Simulation summary

Within r2SCAN+rVV10, t-ZrO₂:Sr (P42/nmc) with 3.12% Sr on the cation sublattice and 1.56% charge-compensating V_O on the O sublattice (in-plane lattice fixed to the polar phase's (001) plane at -3% biaxial strain, most stable orientation of this phase, one Zr₃₁SrO₆₃ special quasirandom structure) is found to have an effective CN of Sr of 6.8, an average first-shell bond length of Sr of 2.410 Å, an effective CN of Zr of 6.5, an average first-shell bond length of Zr of 2.134 Å, an effective CN of O of 3.3 and an average first-shell bond length of O of 2.138 Å.
Within r2SCAN+rVV10, rutile TiO2 with 1 Sr for Ti and 2 F for O in 16 formula units (lowest arrangement found, stress-free, space group P1) (remark: not checked against measurements; the rutile cell can't hold a distortion that may lower it) is found to have an effective coordination number (ECN) of strontium of 5.9, a greatest distance of any Sr atom from its ideal site of 0.29 Å, a greatest distance of any O atom from its ideal site of 0.44 Å and a greatest distance of any F atom from its ideal site of 0.50 Å.
Within r2SCAN+rVV10, Sr-substituted polar orthorhombic HfO₂ with Sr on 3.12% of cation sites and 1.56% of the O sites vacant to compensate it ((001) film, 0% epitaxial strain, one Hf₃₁SrO₆₃ SQS supercell) is found to have an effective CN of Sr of 6.3, an average first-shell bond length of Sr of 2.435 Å, an effective CN of Hf of 6.7, an average first-shell bond length of Hf of 2.128 Å, an effective CN of O of 3.4 and an average first-shell bond length of O of 2.129 Å.
Within r2SCAN+rVV10, Sr-substituted polar orthorhombic Hf₀.₅Zr₀.₅O₂ with Sr on 3.12% of cation sites and 1.56% of the O sites vacant to compensate it ((111) film, 0% epitaxial strain, one Zr₁₆Hf₁₅SrO₆₃ SQS supercell) is found to have an effective CN of Sr of 6.3, an average first-shell bond length of Sr of 2.441 Å, an effective CN of Hf of 6.7, an average first-shell bond length of Hf of 2.129 Å, an effective CN of Zr of 6.6 and an average first-shell bond length of Zr of 2.143 Å.